First-principles data

Within r2SCAN+rVV10, GaSe$_2$ (space group P$\bar{1}$, #2) is found to have a net magnetic moment μ of 0.00 Bohr magnetons per atom.
GdGaAl22Ge6O48 (space group P1) was studied in DFT (r2SCAN) (remark: the magnetic order is undecided), where its max. atomic moment equals 6.80 Bohr magnetons, its saturation magnetic polarisation J$_s$ equals 0.10 T and its energy gain of the FM state over the most stable alternative spin configuration equals 0.0 meV per magnetic atom.
Within DFT (r2SCAN), ZnAl$_2$ (space group P$\bar{3}$m1, #164) is found to have a modulus of rigidity of 20 GPa and an elastic modulus of 56 GPa.
Within r2SCAN+rVV10, Gd$_8$O$_{11}$(O$_2$) (space group P2/m, #10) (remark: the magnetic order is undecided) is found to have a max. atomic moment of 6.86 Bohr magnetons, a saturation magnetic polarisation J$_s$ of 0.00 T and an energy gain of the FM state over the most stable alternative spin configuration of -4 meV per magnetic atom.